PET-OMAD-S (machine-learned potential) run on La2MgNi2 [P4/mbm], +2% biaxial strain in (001), no Poisson relaxation finished: energy relative to the unstrained structure = 6.693 meV atom⁻¹, average in-plane stress (tensile positive) = 2.369 GPa
DFT-PBE run on Sr2RuNbO6 [I4/m], -1.5% biaxial strain in the (001) plane finished: net magnetic moment μ = 0.09 μB per atom